DFT results

When phosphorus on the nitrogen site (P_N) (site 2 of 2) in CdSiN2 [Pna21, No. 33] (1-in-16 replacement) is calculated with vdW-DF2 (remark: doubtful: it includes the strain energy of another functional's geometry), the substitutional energy is 2.17 eV.
We ran r²SCAN+SOC on gold on the palladium site (Au_Pd) in PdScP [P31m, No. 157] (1-in-9 replacement) (remark: doubtful: it includes the strain energy of another functional's geometry) and found that its substitutional energy is 1.18 eV.
We ran DFT-PBEsol on antimony on the magnesium site (Sb_Mg) in Cu2MgO3 [Pmmn, No. 59] (1-in-8 replacement) (remark: doubtful: two programs disagree under PBEsol) and found that its substitutional energy is 3.50 eV.
We ran DFT-PBEsol on cadmium on the mercury site (Cd_Hg) in ordered Hg0.5Zn0.5S [P-4m2, No. 115] (1-in-8 replacement) and found that its substitutional energy is -0.89 eV.
We ran SevenNet-0 (machine-learned potential) on Zn substituting for Cu in Cu3VSe4 [P-43m] (1 in 12) and found that its substitutional energy is -0.49 eV.
We ran HSE06+D3(BJ) on lutetium on the tin site (Lu_Sn) in 4H-SnS2 (1-in-8 replacement) and found that its substitutional energy is -2.23 eV.
When indium on the germanium site (In_Ge) (site 4 of 8) in SnGe8C [Cm, No. 8] (1-in-24 replacement) is calculated with DFT-HSE06, the substitutional energy is 0.82 eV.
When N substituting for B in Mg2Sc2Ir4B [I4/mmm] (1 in 4) is calculated with PET-OMat-S (machine-learned potential), the substitutional energy is 1.69 eV.
When copper on the nickel site (Cu_Ni) (next to 4 Fe, 4 Ni and 4 Pt) in Ni3PtCoFe3 [P4mm, No. 99] (1-in-12 replacement) is calculated with DFT-r2SCAN, the substitutional energy is 0.07 eV.
We ran PET-MAD-S 1.6 (machine-learned potential) on germanium on the titanium site (Ge_Ti) in Ti3Se4 [P63/m, No. 176] (1-in-12 replacement) and found that its substitutional energy is 3.33 eV.
When chromium on the tantalum site (Cr_Ta) (site 1 of 2) in Ta4SrO11 [P6322, No. 182] (1-in-8 replacement) is calculated with r²SCAN+rVV10, the substitutional energy is 5.68 eV.
We ran r²SCAN+rVV10 on selenium on the zinc site (Se_Zn) in chalcopyrite SnZnAs2 (1-in-10 replacement) (remark: doubtful: it includes the strain energy of another functional's geometry) and found that its substitutional energy is 2.49 eV.